[transition-state theory on HSE06-D3(BJ)//r²SCAN+rVV10] amorphous SiO2 with 4.1×10¹⁴ OH/cm², reaction O-H* + CoCp2 → O-Co(C5H5)* + CpH (CoCp2 = bis(cyclopentadienyl)cobalt) at a full inhibitor layer of bis(dimethylamino)dimethylsilane (bound by SiMe2(NMe2)2 + H* → SiC4H12N* + C2H7N; 2.1 per nm²), 1.45 nm² cell, gas at 10 Pa (remark: not checked against measurements; one patch of a glass that a learned potential made; the slab has a lower form; with estimated vibrations): Arrhenius activation energy of the reaction from the adsorbed state at 250 °C = 2.62 eV, log10(k/s⁻¹) from the adsorbed state at 250 °C = -14.1, log10 of the reverse rate constant in s⁻¹ at 250 °C = 0.3, log10 of the reactive sticking coefficient at 250 °C = -24.0
[transition-state theory on r²SCAN+rVV10] W(110) (clean surface), reaction [C4H10O3P]H* + Hf(MeCp)2Me(OMe) → [C4H10O3P]Hf(MeCp)2(OMe)* + CH4 (Hf(MeCp)2Me(OMe) = methoxo(methyl)bis(methylcyclopentadienyl)hafnium) at a full inhibitor layer of butylphosphonic acid (bound by BuPO3H2 → PC4H10O3* + ½ H2; 5.4 per nm²), 1.48 nm² cell, gas at 10 Pa (remark: not checked against measurements; from a constrained structure, not a true saddle; with estimated vibrations): Arrhenius activation energy of the reaction from the adsorbed state at 250 °C = 4.94 eV, log10 of the pre-exponential factor for the reaction from the adsorbed state in s⁻¹ at 250 °C = 9.7, log10(k/s⁻¹) from the adsorbed state at 250 °C = -37.8, log10 of the reactive sticking coefficient at 250 °C = -51.6
[transition-state theory on r²SCAN+rVV10] Ru(0001) (clean surface), reaction Ru(PhEt)(Et-chd) → Ru(PhEt)* + Et-chd* (Ru(PhEt)(Et-chd) = (1-ethyl-1,4-cyclohexadiene)(ethylbenzene)ruthenium) at a full inhibitor layer of ethanol (bound by EtOH → C2H5O* + ½ H2; 5.7 per nm²), less one molecule per cell,, 1.57 nm² cell, gas at 10 Pa (remark: not checked against measurements; from a constrained structure, not a true saddle; the inhibitors move aside, over an unknown barrier; the top may be a constrained point on the way into the layer; with estimated vibrations): Arrhenius activation energy of the reaction from the adsorbed state at 250 °C = 1.62 eV, log10 of the pre-exponential factor for the reaction from the adsorbed state in s⁻¹ at 250 °C = 13.6, log10(k/s⁻¹) from the adsorbed state at 250 °C = -2.0, log10 of the reverse rate constant in s⁻¹ at 250 °C = 8.8, log10 of the one-way (forward) rate per site in s⁻¹ at 250 °C, with no reverse reaction = -11.7
[transition-state theory on ωB97M-V//r²SCAN+rVV10] (3 NH2 + 1 NH3) per 4 top Al atoms on AlN(0001), reaction N-H* + SiMe3(NMe2) → N-SiMe3* + HNMe2 (SiMe3(NMe2) = (dimethylamino)trimethylsilane), 1.00 nm² cell, gas at 10 Pa (remark: r2SCAN+rVV10 missed its lab check on sticking probabilities; a lower path may exist; the polar slab has an unscreened field): Arrhenius activation energy of the reaction from the adsorbed state at 250 °C = 2.73 eV, log10(k/s⁻¹) from the adsorbed state at 250 °C = -16.3, log10 of the reverse rate constant in s⁻¹ at 250 °C = -8.6, log10 of the reactive sticking coefficient at 250 °C = -28.2